Calculated properties

## Ti₈CN₃ (space group No. 12)
DFT (r2SCAN) results
resistivity times mean free path along worst axis: 16.3 ×10⁻¹⁶ Ω m²
spin polarisation of current: 12 %

## IrFeO₅ (space group No. 2)
r²SCAN+U results
states at Fermi level with spin-orbit coupling: 0.33 per eV per atom

## ThK₅F₉ (space group No. 36)
DFT (r2SCAN) results
formation energy: -3.50 eV/atom

## Al₃Cr₄W₂C₃ (space group No. 15)
DFT (r2SCAN) results
formation energy: -0.09 eV/atom